Q: What does r2SCAN+rVV10 give for a C atom (bonded to 3 H and Si; C-Si 1.84 Å) of intact adsorbed SiMe3(OEt) on dried amorphous SiO2, with strained, exposed Si and 1.4 free OH per nm² (coverage 0.69 per nm²) (remark: one small patch, and a learned potential made the glass; the surface is metastable, as it has a lower form)?
A: The length of the C–H bond is 1.09 angstrom and the perpendicular height above the outermost heavy atom of the adsorbate-free substrate is 0.5 angstrom.